Q: What does PBEsol ΔSCF on r2SCAN geometries give for C replacing N in zinc blende boron nitride (charge -1, atom: B with 1 C at 1.55 Å and 3 N at 1.59 Å, 1.6 Å from the defect) (remark: such values missed their lab check, which had only other elements)?
A: The ΔE_B(B 1s) relative to the perfect crystal is -1.96 eV.